Simulation summary

[PBEsol] BaCuIn3 (space group I-4m2): density = 6.947 g/cm³, mean distance to the nearest neighbour = 2.961 Å, lattice constant a = 4.697 Å, lattice constant c = 11.82 Å, mean distance from the Cu site to its 4 nearest neighbours = 2.796 Å
[r²SCAN+rVV10] NiSe6I2 (space group P-1): density = 5.231 g/cm³, mean distance to the nearest neighbour = 2.361 Å, lattice constant a = 4.407 Å, lattice constant b = 7.683 Å, lattice constant c = 8.286 Å, mean distance from I to its nearest neighbour = 2.516 Å
[r2SCAN] Sc2MnRu3Si4 (space group C222): density = 5.966 g/cm³, mean distance to the nearest neighbour = 2.479 Å, lattice constant a = 5.669 Å, lattice constant b = 9.707 Å, lattice constant c = 5.669 Å, mean distance from Mn to its 4 nearest neighbours = 2.398 Å
[r2SCAN] Ir (iridium) (space group R-3m): density = 22.41 g/cm³, mean distance to the nearest neighbour = 2.707 Å, lattice constant a = 2.721 Å, lattice constant c = 19.99 Å, mean distance from the Ir site to its 12 nearest neighbours = 2.721 Å; vs observed: Ir (fcc, Fm-3m): density = 22.5 g/cm³ (293 K)